Ir4PdV (space group C2/m)
functional: MACE-MPA-0 (machine-learned potential)
volume per atom: 14.3 Å3/atom

RhMo3 (space group Pm-3n)
functional: DFT (PBEsol)
volume per atom: 14.9 Å3/atom

GaAlNb2Zr2 (space group P4mm), superlattice period 1 + 1
functional: DFT (r2SCAN)
volume per atom: 19.1 Å3/atom

NbTaLi2O4 (space group P-3m1), superlattice period 2 + 2
functional: MACE-MPA-0 (machine-learned potential)
volume per atom: 10.0 Å3/atom